Simulation summary

Compound  Space group  Theory  Remark  Density ρ [g/cc]  experimental value
cubic inverse Heusler Mn2RhGa  -  DFT-r2SCAN  elastically unstable  8.43  -
AcCrO4Br  C2/m  DFT-r2SCAN  -  5.03  -
CsLiPaTe3  P21/m  r2SCAN+rVV10  -  5.42  -
Ba3Sn4Bi4  Immm  r2SCAN+rVV10  -  7.17  -
VCrP  Ima2  DFT-r2SCAN  -  6.23  -
Zr3MoCo8  R3m  DFT-r2SCAN  -  8.54  -
YCuSnTe3  Pnma  r2SCAN+rVV10  -  6.41  -
C12H12EuNaO12  C2221  r2SCAN+rVV10  -  2.24  -
Sc2O(TeO3)2  C2/c  DFT-r2SCAN  -  4.53  -
V4WIr5  P4/mmm  DFT-r2SCAN  -  16.1  -
Ho5Si3C  P63/mcm  DFT-r2SCAN  -  7.87  -
Sr6RhZn  Amm2  DFT-r2SCAN  -  3.25  -
BaNiRuO6  C2  r2SCAN+U  -  5.13  -
Ag2GaGeS4  I-4  DFT-r2SCAN  elastically unstable  4.47  -
YPdGe3  Cmmm  DFT-r2SCAN  -  7.01  -
La8Nb7O22  Ccc2  DFT-r2SCAN  -  7.10  -
Ba4Zn  I4/mmm  DFT-r2SCAN  -  3.89  -
InVO4  C2/m  DFT-r2SCAN  -  4.86  InVO4 (phase not stated): density 4.61 g/cm³ (crystalline phase)
Mg6Pd5Pt  Cmmm  DFT-r2SCAN  elastically unstable  7.72  -
La5Y  Cmmm  DFT-r2SCAN  -  5.82  -
La2Pd3CuSn4  P-4m2  DFT-r2SCAN  -  8.39  -
LaGa5  I4/mmm  DFT-r2SCAN  -  6.62  -
RbO2  Immm  DFT-r2SCAN  -  3.31  RbO2 (I4/mmm): density 3 g/cm³
Ba6AgN  R-3  DFT-r2SCAN  -  4.16  -